First-principles data

According to scalar-relativistic r2SCAN, an isolated neutral Ge–Ru atom pair (minimum-energy electronic state among those found) has an energy gap between the two lowest electronic configurations found at 0.9 Å of 0.39 eV, an energy gap between the two lowest electronic configurations found at 1 Å of 0.29 eV, an energy gap between the two lowest electronic configurations found at 1.1 Å of 0.63 eV, an energy gap between the two lowest electronic configurations found at 1.2 Å of 0.40 eV, an energy gap between the two lowest electronic configurations found at 1.3 Å of 0.74 eV and an energy gap between the two lowest electronic configurations found at 1.4 Å of 0.50 eV. According to r2SCAN ΔSCF, a Ga atom (neighbours O at 1.83, 1.83 and 1.86 Å; H at 1.67 Å; nearest metal In at 3.03 Å; 1.67 Å from the defect) at an O vacancy holding two H (charge +2; as one H on metal and a hydroxyl; the missing O was bonded to 2 In, 1 Ga and 1 Zn; nearest metals Ga at 1.7 Å, Zn at 2.0 Å, In at 2.6 Å, In at 2.9 Å and Ga at 3.1 Å) in low-density amorphous InGaZnO4 (5.53 g/cm³) (remark: not checked against measurements; a learned potential made the glass; without the cell's charged background, about 0.2 eV higher per unit of positive charge) has a Ga 2p BE shift vs. mean Ga BE of the defect-free film of 0.57 eV. At the RPBE on r2SCAN geometries level, slip by 1/3[-1-123] on (11-22) in Zr (P63/mmc) (remark: not checked against measurements) shows an unstable SFE with out-of-plane relaxation only of 960 mJ/m². According to PBE0-D3(BJ) on r2SCAN+rVV10 geometries, the reaction Si-O + NH3 → Si-NH2 + H-O of one molecule with one Si-O bond in porous OSG low-k dielectric (SiCOH) with Si:CH3 = 3:2 (represented by Si27C18O45H54) (representative scissile bond of 1.62 Å, attacked Si center bearing 3 O and 1 C, departing O 2-fold coordinated by Si with a bond angle of 152°) (remark: not checked against measurements; the glass is a bond-switching model) has a pre-reactive complex energy relative to the separated reactants (free molecule and empty glass) of -0.38 eV. According to PBEsol at r2SCAN's lattice, a nearest-neighbor Sc_{Ga}–H_{i} pair in gallium nitride (GaN) (charge -1, Cs symmetry, local vibrational mode: the 2nd highest of 4) has a harmonic vibrational frequency of 1315 1/cm. At the collision-limit rate theory on ωB97M-V//ωB97X-D3(BJ) level, the gas-phase ligand exchange AlF3 + SiH3N(CH3)2 → Al(N(CH3)2)F2 + SiH3F (remark: not checked against measurements; no saddle was found, and the real rate may be far lower; the pair may be trapped as a complex) shows an upper bound on log10(reaction probability per collision) at 100 °C (high-pressure limit) of -0.5, an upper bound on log10(reaction probability per collision) at 200 °C (high-pressure limit) of -0.5, an upper bound on log10(reaction probability per collision) at 300 °C (high-pressure limit) of -0.6 and an upper bound on log10(reaction probability per collision) at 400 °C (high-pressure limit) of -0.6. According to ωB97X-D3(BJ), gaseous RhI3⁻ (quartet, anion of: rhodium triiodide) (remark: a ground state's spin is unsure) has a harmonic wave number ν̃ of vibration 1 of 6 in order of increasing energy of 37 1/cm, a harmonic wave number ν̃ of vibration 2 of 6 in order of increasing energy of 38 1/cm, a harmonic wave number ν̃ of vibration 3 of 6 in order of increasing energy of 50 1/cm, a harmonic wave number ν̃ of vibration 4 of 6 in order of increasing energy of 142 1/cm, a harmonic wave number ν̃ of vibration 5 of 6 in order of increasing energy of 216 1/cm and a harmonic wave number ν̃ of vibration 6 of 6 in order of increasing energy of 217 1/cm. At the DLPNO-CCSD(T)/CBS//B3LYP-D4 plus ωB97M-V/SMD solvation level, the conversion of HF and Si(OH)3(CH2CH2SiH3) to SiH3(CH2CH3) and SiF(OH)3 in an aqueous medium (1 M undissociated species in pure water, implicit solvent only) (remark: checked against only a few measurements; the continuum hydrates HF too weakly) shows a ΔG at 25 °C of -144.1 kJ/mol. At the ωB97M-V//ωB97X-D3(BJ) level, the MnF⁺ + F dissociation pathway of isolated MnF2⁺ (remark: not checked against measurements) shows a dissociation energy D_0 of 2.38 eV. According to PBE0-D3(BJ)/SMD//B3LYP-D4, the combined attack of HF(aq) and H3O⁺(aq) that cleaves the Si–N bond in silicon nitride modeled as the cluster Si(NH2)F2-NHSiH3 (associative mechanism, 3 additional explicit waters, preformed etchant complex at 1 mol/L) (remark: this method missed its lab check) has an Int3 adduct free energy vs. free reactants (25 °C) of -45.9 kJ/mol, a Gibbs energy of the fourth transition state relative to the separated reactants (Si-F forms and 2 H transfers, 25 °C) of -18.1 kJ/mol, a ΔG for forming the fourth intermediate, an adduct, from the isolated reactants at 25 °C of -87.2 kJ/mol, a ΔG of TS5 (Si–N cleavage) vs. separated reactants at 25 °C of -44.6 kJ/mol and a Gibbs energy ΔG of the post-reactive complex relative to the reactants at infinite separation (25 °C) of -102.6 kJ/mol. At the rev-vdW-DF2//r2SCAN+rVV10 level, the reaction O-H* + SnCl4 → O-SnCl3* + HCl (first ligand exchange) on hydroxylated β-Ga2O3(010), with 5.8 terminal OH and 5.8 bridging OH per nm² (1.37 nm² cell) (remark: r2SCAN+rVV10 missed its lab check on barriers; the saddle covers only part of the step) shows a forward reaction barrier from the adsorbed state of 1.24 eV, a transition-state energy relative to the separated reactants of -0.25 eV, a reverse barrier from the adsorbed products of 0.11 eV and an overall energy barrier including desorption (largest rise from any state to a later one) of 1.24 eV. At the transition-state theory on rev-vdW-DF2//r2SCAN+rVV10 level, tricarbonyl(trimethylenemethane)ruthenium adsorbed on a full inhibitor layer of butanoic acid (bound by nPrCOOH + OH* → C4H7O2* + H2O; 3.4 per nm²), less one molecule per cell, on a-SiO2 with a surface OH coverage of 4.1 per nm² (supercell area of 1.45 nm²) (remark: not checked against measurements; one patch of a glass that a learned potential made; the slab has a lower form; with estimated vibrations) shows a decadic logarithm of the molecular desorption rate constant in s⁻¹ at 150 °C of 12.4. According to HSE06 ΔSCF on r2SCAN+rVV10 geometries, a surface N atom (bonded to 2 H and Si, and to C of the adsorbate; 1.1 Å below the adsorbate-free surface's top heavy atom) beside reacted benzaldehyde (inserted into a surface Si-N bond) on NH2/NH-terminated a-Si3N4 (4.3 NH2 nm⁻², 4.3 NH nm⁻²) (surface coverage 0.86 nm⁻²) (remark: its lab check passed, but had no case like this; one small patch, and a learned potential made the glass; the surface is metastable, as it has a lower form; other products may be lower) has a N 1s core-level binding energy (CLBE, from the surface's pre-adsorption vacuum level, aligned to one measured peak) of 404.33 eV and a N 1s BE shift from the substrate signal of 3.26 eV. At the r2SCAN meta-GGA level, the 90° Shockley partial in CdTe (F-43m) (Burgers vector 1/6⟨112⟩, line along ⟨110⟩, glide plane (111), lowest core structure found, dipole array with cores 21 Å apart) (remark: not checked against measurements) shows a pre-logarithmic factor of the dislocation elastic energy of 0.078 eV/Å and an excess volume per unit length, mean of the Cd and Te cores of 1.1 Å³/Å. According to r2SCAN meta-GGA, amorphous SiO2 with one added Rb atom (q = +1, EF = Eg/2 above the VBM, average of the lowest-energy sites of all cells) (remark: not checked against measurements; a learned potential made the glass) has a solution energy relative to bulk Rb of -2.51 eV and a solution energy relative to a free rubidium atom of -3.25 eV. According to r2SCAN meta-GGA, an O atom (neighbours Zn at 2.02 Å (which has 4 O), In at 2.09 Å (6 O), In at 2.11 Å (4 O), Zn at 2.15 Å (5 O); 2.71 Å from the defect) at an O vacancy (charge +1; the missing O was bonded to 4 In; nearest metals In at 1.9 Å, In at 2.1 Å, In at 2.5 Å, Zn at 2.9 Å and In at 2.9 Å) in amorphous ternary oxide containing indium and zinc in a mole ratio of 1 to 2 (remark: not checked against measurements; a learned potential made the glass; it may ionize in a larger cell; this form is never the stable one in HSE06) has a ¹⁷O isotropic hfcc of -58.6 MHz, a ¹⁷O hyperfine principal value (smallest in magnitude) of -48.9 MHz, a ¹⁷O HFC tensor principal value of intermediate magnitude of -49.1 MHz and a largest-magnitude ¹⁷O A-tensor principal component of -77.8 MHz. At the scalar-relativistic MP2 level, an isolated neutral Ca–Sb atom pair (lowest state found, referenced to the free atoms) (remark: not checked against measurements) shows an E_int at R = 0.6 Å of 1030.7 eV, an E_int at R = 0.7 Å of 607.9 eV, an E_int at R = 0.8 Å of 380.8 eV, an E_int at R = 0.9 Å of 251.3 eV, an E_int at R = 1 Å of 171.3 eV and an E_int at R = 1.1 Å of 118.0 eV. At the r2SCAN+rVV10 level, the reaction CHO2* → H* + CO2 at a full inhibitor layer of HCOOH (bound by HCOOH → CHO2* + ½ H2; 7.6 per nm²) on bare Ru(0001) (1.57 nm² cell) (remark: this method missed its lab check on layers' densities and losses) shows a reaction energy ΔE, products in the adsorbed state of 0.91 eV, a reaction energy including product desorption of 1.15 eV and a gaseous product desorption energy of 0.24 eV. At the r2SCAN-D4//ωB97X-D3(BJ) level, the gas-phase ion-pair dissociation e⁻ + FeO(OH) → Fe(OH)⁺ + O⁻ + e⁻ (remark: not checked against measurements; a ground state's spin is unsure) shows a 0 K thermochemical threshold energy of 11.14 eV. According to DD-PBE0 on HSE06 geometries, a nearest-neighbor Si_{C}–Vac_{C} pair in 4H-SiC (4H polytype, charge -1, spin 1/2, on the quasi-cubic site of C and the quasi-cubic site of C, about C1 symmetry, nucleus: C with 4 Si at 1.86 to 1.90 Å, 4.79 Å from the atom with the most spin) has an isotropic ¹³C hyperfine coupling constant of 12.0 MHz, a dipolar ¹³C hyperfine coupling constant T (A∥ = a_iso + 2T) of 1.91 MHz and an atomic spin population (Voronoi partitioning) of 0.018 electrons. According to a collision-limit estimate on PBE0-D3(BJ), the gas-phase reaction Si(iBu)Cl3 → SiCl3 + iBu (remark: not checked against measurements) has an upper limit of log10 k∞ (k∞ in s⁻¹) at 200 °C of -20.0, an upper limit of log10 k∞ (k∞ in s⁻¹) at 300 °C of -13.0 and an upper limit of log10 k∞ (k∞ in s⁻¹) at 400 °C of -8.0. At the r2SCAN+rVV10 level, W3 supported on Si(100)-2×1 saturated with OH and H (one of each per dimer, all OH on the same side of the row) (lowest-energy configuration found, surface reaction allowed) (remark: it reacts with the surface, and a lower structure may well be missing) shows a minimum W–W distance within the cluster of 2.36 Å, a shortest distance to a surface H atom of 1.83 Å, a net Bader charge of the cluster of 2.39 e, a cluster net spin magnetic moment from Hirshfeld analysis of 1.7 μ_B and a cluster–support adhesion energy, E_adh (gas-phase cluster fixed in the adsorbed geometry as reference, positive for binding) of 9.01 eV. At the transition-state theory on r2SCAN+rVV10 level, the reaction C2H2N3* + H* → triazole at a full inhibitor layer of 1,2,4-triazole (bound by triazole + OH* → C2H2N3* + H2O; 2.7 per nm²) on amorphous Al2O3 with 7.2 OH per nm² (1.11 nm² cell) (remark: this method missed its lab check on layers' densities and losses; one patch of a glass that a learned potential made; the slab has a lower form; with estimated vibrations) shows a log10 of the net turnover frequency in s⁻¹ at 150 °C, neglecting competing reactions of -16.6, a log10 of the net turnover frequency in s⁻¹ at 250 °C, neglecting competing reactions of -10.1, a log10 of the net turnover frequency in s⁻¹ at 350 °C, neglecting competing reactions of -5.8 and a log10 of the net turnover frequency in s⁻¹ at 450 °C, neglecting competing reactions of -2.8. At the r2SCAN+rVV10 level, a full inhibitor layer of 3-hexyne (bound by hexyne → C6H9* + H*) on bare TiSi2(001) in the C54 phase (in-plane cell area 1.57 nm², areal density of 2.6 molecules/nm²) (remark: the slab has a lower form) shows a mean surface-adsorbate C-Ti bond length of 2.41 Å, a mean surface-adsorbate C-Si bond length of 1.98 Å, a mean Bader charge summed over the atoms of a molecule's largest adsorbed fragment of -2.02 e and a change in the cell's dipole moment from the uninhibited surface (positive if its positive end points outward) of 0.63 e Å. At the scalar-relativistic CCSD(T) level, an isolated pair of neutral Ge and Hg atoms (lowest electronic state found, head-on collision, by centre-of-mass energy) (remark: not checked against measurements) shows a classical turning point at 1 eV of 2.078 Å, a classical turning point at 3 eV of 1.912 Å, a classical turning point at 10 eV of 1.674 Å, a classical turning point at 30 eV of 1.432 Å, a classical turning point at 100 eV of 1.165 Å and a classical turning point at 300 eV of 0.929 Å. At the transition-state theory on PBE0-D3(BJ) on r2SCAN+rVV10 geometries level, one H2O molecule in a-Si2N2O (remark: not checked against measurements; a learned potential made the glass; for the intact gas, which may also react with the glass; uncertain by an order of magnitude or more; a real film may be far more permeable; in some cells the gas reacts beyond the saddle) shows a base-10 logarithm of the dilute-gas permeability P in mol/(m s Pa) at 200 °C, median across 5 cells of -45.7, a base-10 logarithm of the dilute-gas permeability P in mol/(m s Pa) at 400 °C, median across 5 cells of -37.1 and a base-10 logarithm of the dilute-gas permeability P in mol/(m s Pa) at 900 °C, median across 5 cells of -28.2. At the harmonic transition-state theory on rev-vdW-DF2 level, the H-transfer step from adsorbed CH3CHNH to the Rh(111) surface, CH3CHNH* → CH3CNH* + H* (remark: this method missed its lab check on barriers) shows a log₁₀ of the forward rate constant kf (s⁻¹) at 200 °C of 10.3, a log₁₀ of the forward rate constant kf (s⁻¹) at 300 °C of 10.9, a log₁₀ of the forward rate constant kf (s⁻¹) at 400 °C of 11.2, a log10 of the reverse rate constant in s⁻¹ at 300 °C, per site at unit coverages of 6.1 and a reactive sticking coefficient at 300 °C (log10) of 0.0. According to rev-vdW-DF2//r2SCAN+rVV10, the reaction OH* + CF3C2H4SH → C3H4F3S* + H2O on amorphous HfO2 with 6.7 OH per nm² (1.19 nm² cell) (remark: not checked against measurements; one patch of a glass that a learned potential made) has a ΔE_rxn (separated reactants → adsorbed products) of -0.75 eV, a reaction energy from the separated reactants to the separated products of 0.75 eV and a gaseous product desorption energy of 1.50 eV. According to HSE06 hybrid DFT, Ru_{Ba} in tetragonal BaTiO3 (remark: the perfect host is probably unstable at 0 K; a charge may not be stable; a further charge may be stable; the carriers may be the host's own) has a highest stable charge state of 6 e. According to ωB97M-V//ωB97X-D3(BJ), the gas-phase dissociative ionization e⁻ + MnH(CO)2 → MnH(CO) + CO⁺ + 2 e⁻ (remark: not checked against measurements; a ground state's spin is unsure) has a 0 K thermochemical threshold energy of 14.83 eV. At the r2SCAN+rVV10 level, the reaction O-H* + Ru(tmm)(CO)3 → O-Ru(CO)3(tmm·H)* (Ru(tmm)(CO)3 = tricarbonyl(trimethylenemethane)ruthenium) at a full inhibitor layer of trimethoxy(propyl)silane (bound by Si(nPr)(OMe)3 + H* → SiC5H13O2* + CH4O; 2.0 per nm²) on a-TiO2 with a surface OH coverage of 4.1 per nm² (supercell area of 1.46 nm²) (remark: not checked against measurements; one patch of a glass that a learned potential made) shows a transition-state energy relative to the separated reactants of 1.47 eV, a transition-state energy relative to the adsorbed state of 2.13 eV, a transition-state destabilization by the inhibitor (positive if raised), inhibited minus uninhibited surface at their respective best sites of 1.19 eV and a ΔE_rxn (separated reactants → adsorbed products) of -0.02 eV. At the PBE0-D3(BJ) level, the gas-phase reaction [RhCl(PF3)2]2 → 2 RhCl(PF3)2 (remark: not checked against measurements) shows a dissociation enthalpy (T = 298 K) of 224.5 kJ/mol and a reaction entropy at 298 K and 1 bar of 226 J/(mol K).